Simulation summary

TiN(111), with a full layer of O in the places of the next N, and H on one O in three, O atom (bonded to Ru, and to 2 Ti of the surface) of intact adsorbed RuO4, coverage 1.08 per nm² by PBEsol ΔSCF on r²SCAN+rVV10 geometries (remark: not checked against measurements; an idealized termination; partly dissociated, with a bond stretched by over 18%; a bond of the surface opens) → core-level O 1s binding-energy shift (relative to O bonded to Ru in gaseous RuO4, after adding the adsorbate-free surface's work function) -5.50 eV
Ga1 In1 O4 Zn1 [P2/m, no. 10], defect pair of a missing Ga atom and a missing O atom, Ga and Zn ordered in rows, charge -1, on the O site with 2 Ga at 1.88 to 2.15 Å and 2 Zn at 1.97 Å, atom: O with 1 Ga at 1.79 Å and 2 Zn at 1.88 to 2.02 Å, 2.2 Å from the defect by PBEsol ΔSCF on r²SCAN geometries (remark: such values missed their lab check) → core-level O 1s binding-energy shift (relative to the same site in the perfect crystal) -1.55 eV, core-level O 1s binding-energy shift (relative to the mean over O's sites in the perfect crystal) -1.28 eV
monoclinic ZrO2, N-on-O substitution, charge -1, on the O site with 4 Zr at 2.15 to 2.27 Å, atom: O with 3 Zr at 2.05 to 2.14 Å, 4.3 Å from the defect by PBEsol ΔSCF on r²SCAN geometries (remark: such values missed their lab check) → core-level O 1s binding-energy shift (relative to the same site in the perfect crystal) -0.31 eV, core-level O 1s binding-energy shift (relative to the mean over O's sites in the perfect crystal) -0.54 eV
(0001) GaN capped with Al2O3, O atom (bonded to 3 Al at 1.77 to 1.91 Å; 2.4 Å from the defect's centre; 2.8 Å into the amorphous Al2O3 from the interface at the Ga face (0001) of GaN) at an O vacancy (charge 0; 0.8 Å into the amorphous Al2O3 from the interface at the Ga face (0001) of GaN) in a stack by PBEsol ΔSCF on HSE06 geometries (remark: atoms' shifts narrowly missed their lab check; one small model of the interface; the glass has partly ordered) → core-level O 1s binding-energy shift (relative to the mean line inside the amorphous Al2O3 without the defect) -0.70 eV, initial-state part of the O 1s shift (relative to the mean line inside the amorphous Al2O3 without the defect) -0.24 eV, final-state (screening) part of the O 1s shift (relative to the mean line inside the amorphous Al2O3 without the defect) -0.46 eV
HfO2/SiO2 doped with Al on (001)-oriented Si, O atom (bonded to 2 Si at 1.66 to 1.68 Å and 1 Hf at 2.74 Å; 0.8 Å into the amorphous SiO2 from the SiO2/HfO2 interface nearest the channel's lower face) in a stack by PBEsol ΔSCF on HSE06 geometries (remark: atoms' shifts narrowly missed their lab check; one small model of the interface) → core-level O 1s binding-energy shift (relative to the mean line inside the amorphous SiO2 on the channel's upper face) 0.75 eV, initial-state part of the O 1s shift (relative to the mean line inside the amorphous SiO2 on the channel's upper face) 1.03 eV, final-state (screening) part of the O 1s shift (relative to the mean line inside the amorphous SiO2 on the channel's upper face) -0.28 eV
amorphous mixed oxide of indium, gallium and zinc in the atomic proportions 2:2:1, O atom (neighbours Zn at 1.93 Å (which has 4 O), Zn at 1.96 Å (4 O), In at 2.05 Å (6 O); 2.9 Å from the defect) at interstitial H (charge -1; as H on metal; nearest metals In at 1.8 Å, Ga at 2.7 Å, In at 2.9 Å, Ga at 3.3 Å and Ga at 3.7 Å) by r²SCAN ΔSCF (remark: not checked against measurements; a learned potential made the glass; usually not the lowest form at this charge; includes a lasting rearrangement of the glass; without the cell's charged background, about 0.2 eV higher per unit of positive charge) → core-level O 1s binding-energy shift (relative to its element's mean in the defect-free film) -0.70 eV
Si, defect pair of a substitutional S impurity and an interstitial O atom, charge 0, atom: O with 2 Si at 1.65 to 1.70 Å, part of the defect by r²SCAN ΔSCF (remark: such values missed their lab check; one k-point can split like atoms by about 0.3 eV) → core-level O 1s binding-energy shift (relative to interstitial O at charge 0) -0.19 eV, initial-state part of the O 1s shift (relative to interstitial O at charge 0) 0.13 eV, final-state (screening) part of the O 1s shift (relative to interstitial O at charge 0) -0.32 eV
corundum (Al2O3), Zr-on-Al substitution, charge +1, atom: O with 3 Al at 1.85 to 2.01 Å and 1 Zr at 1.98 Å, 2.0 Å from the defect by HSE06 ΔSCF on r²SCAN geometries (remark: such values missed their lab check) → core-level O 1s binding-energy shift (relative to the perfect crystal) 0.67 eV
amorphous indium-zinc oxide (1:3 In:Zn), O atom (neighbours Zn at 1.98 Å (which has 4 O), In at 2.06 Å (5 O), Zn at 2.07 Å (4 O), In at 2.17 Å (5 O); 3.47 Å from the defect) at an O vacancy (charge +2; the missing O was bonded to 1 In and 3 Zn; nearest metals Zn at 1.7 Å, In at 2.0 Å, Zn at 2.6 Å, Zn at 3.1 Å and Zn at 3.2 Å) by LAK ΔSCF on r²SCAN geometries (remark: not checked against measurements; a learned potential made the glass; without the cell's charged background, about 0.2 eV higher per unit of positive charge) → core-level O 1s binding-energy shift (relative to its element's mean in the defect-free film) -0.51 eV
Si(001)–SiO2 interface model 2, O atom (bonded to 3 Si at 1.77 to 1.80 Å; 1.8 Å from the defect's centre; 0.1 Å into the amorphous SiO2 from the interface) at a Si dangling bond (backed by three O) (charge +1; 1.5 Å into the amorphous SiO2 from the interface) in a stack by PBEsol ΔSCF on HSE06 geometries (remark: atoms' shifts narrowly missed their lab check; one small model of the interface) → core-level O 1s binding-energy shift (relative to the mean line inside the amorphous SiO2 without the defect) 1.10 eV, initial-state part of the O 1s shift (relative to the mean line inside the amorphous SiO2 without the defect) 2.42 eV, final-state (screening) part of the O 1s shift (relative to the mean line inside the amorphous SiO2 without the defect) -1.32 eV
amorphous indium-gallium oxide (2:1 In:Ga), O atom (neighbours Ga at 1.90 Å (which has 5 O), In at 2.03 Å (4 O), In at 2.04 Å (5 O)), pristine structure from quench run 1 by HSE06 ΔSCF on r²SCAN geometries (remark: not checked against measurements; a learned potential made the glass) → core-level O 1s binding-energy shift (relative to its element's mean in the defect-free film) -0.05 eV
monoclinic HfO2 [P21/c], interstitial Au, charge +1, atom: O with 1 Au at 2.07 Å and 3 Hf at 2.15 to 2.22 Å, 2.1 Å from the defect by HSE06 ΔSCF on r²SCAN geometries (remark: such values missed their lab check) → core-level O 1s binding-energy shift (relative to the same site in the perfect crystal) 0.75 eV, core-level O 1s binding-energy shift (relative to the mean over O's sites in the perfect crystal) 0.50 eV